First-principles data

| Crystal | Case | Method | Remark | Result |
|---|---|---|---|---|
| uncovered (111) face of rhodium | Cl atom (in Cl5W; bonded to W) of reacted WCl6 (split into Cl5W (on Rh) and Cl (on Rh)), coverage 1.01 per nm² | RPBE ΔSCF on r2SCAN+rVV10 geometries | not checked against measurements; other products may be lower; a charge-transfer final state, so the main line may lie higher | Cl 2p3/2 binding energy shift relative to Cl bonded to W in gas-phase WCl6 (work function of the adsorbate-free surface added) -2.87 eV |
| α-cristobalite SiO2(101) surface with 2.4 OSi(CH3)3 and 2.4 OH groups per nm² | Cl atom (in BCl2; bonded to B; one of 2 alike) of reacted BCl3 (split into CH3BCl2 (with CH3 from the slab, with no bond to the surface) and Cl (on Si)), coverage 0.61 per nm² | r2SCAN ΔSCF on r2SCAN+rVV10 geometries | not checked against measurements; one of several forms of this termination; other products may be lower | ΔBE(Cl 2p3/2) vs. Cl bonded to B in BCl3(g) -1.80 eV; Cl 2p3/2 XPS shift due to initial-state effects, relative to B-bound Cl in BCl3 vapor -1.04 eV; Cl 2p3/2 BE shift due to final-state effects, referenced to Cl bound to B in BCl3 vapor -0.76 eV |
| bare, unpassivated (110) RuAl | Cl atom (bonded to Al and 2 Ru of the surface; one of 2 alike) of reacted SnCl4 (split into Cl2Sn (on Ru) and 2 × Cl (on Al and Ru)), coverage 1.00 per nm² | r2SCAN ΔSCF on r2SCAN+rVV10 geometries | not checked against measurements; other products may be lower | Cl 2p3/2 binding energy shift relative to Cl bonded to Sn in gas-phase SnCl4 (work function of the adsorbate-free surface added) -2.68 eV; initial-state contribution to the Cl 2p3/2 core-level shift relative to Cl bonded to Sn in gas-phase SnCl4, with the work function of the adsorbate-free surface added 0.17 eV; final-state effect on the Cl 2p3/2 core-electron binding energy shift from Cl bonded to Sn in gaseous SnCl4, with energy scales aligned by adding the adsorbate-free surface's work function -2.85 eV |
| pristine (010) facet of Pnma NiSi (smallest lattice constant b) | Cl atom (in CH3Cl2Si; bonded to Si) of reacted SiMeCl3 (split into CH3Cl2Si (on Ni and Si) and Cl (on Si)), coverage 0.89 per nm² | RPBE ΔSCF on r2SCAN+rVV10 geometries | not checked against measurements; the thin slab distorts; the surface is metastable, as it has a lower form; other products may be lower | core-level Cl 2p3/2 binding-energy shift (relative to Cl bonded to Si in gaseous SiMeCl3, after adding the adsorbate-free surface's work function) -2.16 eV |
| bare amorphous InGaZnO4 | Cl atom (bonded to Ti, and to Zn of the surface) of intact adsorbed TiCl4, coverage 0.86 per nm² | HSE06 ΔSCF on r2SCAN+rVV10 geometries | not checked against measurements; one small patch, and a learned potential made the glass | ΔBE(Cl 2p3/2) vs. Cl bonded to Ti in TiCl4(g) -1.27 eV |
| uncovered (110) face of molybdenum | Cl atom (in Cl3MoO; bonded to Mo, and to 2 Mo of the surface; one of 2 alike) of the adsorbed product of the step MoOCl4 → MoOCl3* + Cl*, coverage 0.89 per nm² | PBEsol ΔSCF on r2SCAN+rVV10 geometries | not checked against measurements; the product may have lower forms | Cl 2p3/2 binding energy shift relative to Cl bonded to Mo in gas-phase MoOCl4 (work function of the adsorbate-free surface added) -1.83 eV |
| bare Ir(111) | Cl atom (bonded to Hf) of intact adsorbed HfCl4, coverage 0.98 per nm² | RPBE ΔSCF on r2SCAN+rVV10 geometries | not checked against measurements; a charge-transfer final state, so the main line may lie higher | Cl 2p3/2 binding energy shift relative to Cl bonded to Hf in gas-phase HfCl4 (work function of the adsorbate-free surface added) -2.43 eV |
| hydroxyl-covered β-Ga2O3(010) slab with 5.8 terminal and 5.8 bridging OH per nm² of surface | Cl atom (in Cl3Hf; bonded to Hf; accepting an H bond from O) of the adsorbed product of the step O-H* + HfCl4 → O-HfCl3* + HCl, coverage 0.73 per nm² | HSE06 ΔSCF on r2SCAN+rVV10 geometries | not checked against measurements; the product may have lower forms | ΔBE(Cl 2p3/2) vs. Cl bonded to Hf in HfCl4(g) -1.92 eV |
| Ru(0001), with a quarter layer of O in hcp hollows (2×2) | Cl atom (bonded to Si; one of 2 alike) of intact adsorbed Si(nPr)Cl3, coverage 0.99 per nm² | PBEsol ΔSCF on r2SCAN+rVV10 geometries | not checked against measurements; at best metastable, as a reacted form is lower; the hole is probably overscreened in this small cell; a charge-transfer final state, so the main line may lie higher | core-level Cl 2p3/2 binding-energy shift (relative to Cl bonded to Si in gaseous Si(nPr)Cl3, after adding the adsorbate-free surface's work function) -0.58 eV |
| clean m-HfO2(-111) | Cl atom (in Cl4Si2; bonded to Si; one of 2 alike) of reacted Si2Cl6 (split into Cl4Si2 (on Hf and O) and 2 × Cl (on Hf)), coverage 0.76 per nm² | HSE06 ΔSCF on r2SCAN+rVV10 geometries | not checked against measurements; other products may be lower | ΔBE(Cl 2p3/2) vs. Cl bonded to Si in Si2Cl6(g) -0.88 eV |
| bare, unpassivated (100) TiN | Cl atom (in Cl3Si; bonded to Si, and to Ti of the surface; one of 2 alike) of reacted SiCl4 (split into Cl3Si (on Ti) and Cl (on Ti)), coverage 0.86 per nm² | RPBE ΔSCF on r2SCAN+rVV10 geometries | not checked against measurements; other products may be lower | Cl 2p3/2 binding energy shift relative to Cl bonded to Si in gas-phase SiCl4 (work function of the adsorbate-free surface added) -4.27 eV |
| adsorbate-free Si(100) with buckled Si-Si dimers in a p(2×2) arrangement | Cl atom (bonded to Si of the surface; one of 3 alike) of reacted PCl3 (split into P (on Si) and 3 × Cl (on Si)), coverage 0.85 per nm² | PBEsol ΔSCF on r2SCAN+rVV10 geometries | not checked against measurements; other products may be lower | ΔBE(Cl 2p3/2) vs. Cl bonded to P in PCl3(g) -2.42 eV |
| adsorbate-free β-Si3N4(0001) | Cl atom (bonded to Si, and to Si of the surface; Cl-Si 2.28 Å, Cl-surface Si 2.28 Å) of intact adsorbed SiCl4, coverage 0.67 per nm² | PBEsol ΔSCF on r2SCAN+rVV10 geometries | not checked against measurements; the surface is metastable, as it has a lower form; at best metastable, as a reacted form is lower | ΔBE(Cl 2p3/2) vs. Cl bonded to Si in SiCl4(g) -0.61 eV |
| bare CoSi2(111), ending in a Si-Co-Si trilayer | Cl atom (bonded to Si of the surface; one of 2 alike) of reacted WCl5 (split into Cl2W (on Co and Si), 2 × Cl (on Si) and Cl (on Co and Si)), coverage 0.91 per nm² | PBEsol ΔSCF on r2SCAN+rVV10 geometries | not checked against measurements; other products may be lower | Cl 2p3/2 binding energy shift relative to Cl bonded to H in gas-phase HCl (work function of the adsorbate-free surface added) -3.92 eV |
| bare (0001) surface of α-Al2O3 | Cl atom (bonded to Hf, and to Al of the surface; Cl-Hf 2.59 Å, Cl-surface Al 2.27 Å; one of 2 alike) of intact adsorbed HfCl4, coverage 0.73 per nm² | r2SCAN ΔSCF on r2SCAN+rVV10 geometries | not checked against measurements; at best metastable, as a reacted form is lower | ΔBE(Cl 2p3/2) vs. Cl bonded to Hf in HfCl4(g) -1.50 eV; Cl 2p3/2 XPS shift due to initial-state effects, relative to Hf-bound Cl in HfCl4 vapor -0.63 eV; Cl 2p3/2 BE shift due to final-state effects, referenced to Cl bound to Hf in HfCl4 vapor -0.87 eV |
| uncovered (0001) face of cobalt | Cl atom (bonded to 3 Co of the surface) of reacted SiMe3Cl (split into C2H6Si (on Co), CH3 (on Co) and Cl (on Co)), coverage 1.19 per nm² | RPBE ΔSCF on r2SCAN+rVV10 geometries | not checked against measurements; other products may be lower | core-level Cl 2p3/2 binding-energy shift (relative to Cl bonded to Si in gaseous SiMe3Cl, after adding the adsorbate-free surface's work function) -1.73 eV |
| bare, unpassivated (110) NiAl | Cl atom (bonded to Al) of intact adsorbed AlCl3, coverage 1.08 per nm² | PBEsol ΔSCF on r2SCAN+rVV10 geometries | not checked against measurements | Cl 2p3/2 binding energy shift relative to Cl bonded to Al in gas-phase AlCl3 (work function of the adsorbate-free surface added) -3.08 eV |
| bare GaAs(110) | Cl atom (bonded to Hf; one of 2 alike) of intact adsorbed HfCl4, coverage 0.74 per nm² | r2SCAN ΔSCF on r2SCAN+rVV10 geometries | not checked against measurements | ΔBE(Cl 2p3/2) vs. Cl bonded to Hf in HfCl4(g) -2.34 eV; Cl 2p3/2 XPS shift due to initial-state effects, relative to Hf-bound Cl in HfCl4 vapor -0.70 eV; Cl 2p3/2 BE shift due to final-state effects, referenced to Cl bound to Hf in HfCl4 vapor -1.64 eV |
| AlN(0001) with 3/4 ML of F (1 ML = one per top-layer Al atom) | Cl atom (bonded to Al of the surface; accepting an H bond from F) of reacted HCl (split into Cl (on Al) and H (on F)), coverage 1.00 per nm² | r2SCAN ΔSCF on r2SCAN+rVV10 geometries | not checked against measurements; the slab has an unscreened polarization field; other products may be lower | ΔBE(Cl 2p3/2) vs. Cl bonded to H in HCl(g) -1.72 eV; Cl 2p3/2 XPS shift due to initial-state effects, relative to H-bound Cl in HCl vapor 0.55 eV; Cl 2p3/2 BE shift due to final-state effects, referenced to Cl bound to H in HCl vapor -2.27 eV |
| monoclinic ZrO2(-111) hydroxylated to 4.5 bridged OH groups/nm² | Cl atom (in Cl3Si; bonded to Si, and to Zr of the surface; one of 2 alike) of the adsorbed product of the step O-H* + SiCl4 → O-SiCl3* + HCl, coverage 0.75 per nm² | HSE06 ΔSCF on r2SCAN+rVV10 geometries | not checked against measurements; the product may have lower forms | ΔBE(Cl 2p3/2) vs. Cl bonded to Si in SiCl4(g) -1.64 eV |
| uncovered (110) face of tantalum | Cl atom (bonded to 3 Ta of the surface) of reacted HCl (split into Cl (on Ta) and H (on Ta)), coverage 0.81 per nm² | PBEsol ΔSCF on r2SCAN+rVV10 geometries | not checked against measurements; other products may be lower | Cl 2p3/2 binding energy shift relative to Cl bonded to H in gas-phase HCl (work function of the adsorbate-free surface added) -2.69 eV |
| bare hexagonal La2O3(0001) surface | Cl atom (in Cl3Hf; bonded to Hf, and to 2 La of the surface) of the adsorbed product of the step HfCl4 → HfCl3* + Cl*, coverage 0.83 per nm² | PBEsol ΔSCF on r2SCAN+rVV10 geometries | not checked against measurements; the product may have lower forms; a little less sure, as it converged slowly | ΔBE(Cl 2p3/2) vs. Cl bonded to Hf in HfCl4(g) -2.92 eV |